Calculated properties

At the mBEEF level, Al₆P₃AsSb₂ (P3m1) ([0001] axis strained uniaxially by +0.5%) shows a calculated smallest direct gap of 0.705 eV.

According to HSE06, TaAu₃SeTe₃ (R3m) has a calculated smallest direct gap of 2.092 eV.

According to HSE06, Au2CdSnS3Se (Cm) has a calculated smallest direct gap of 1.345 eV.

According to HSE06, Al₂S₂Te (I4₁md) (with the lattice vectors of Ga₂S₂Te) has a calculated smallest direct gap of 3.718 eV.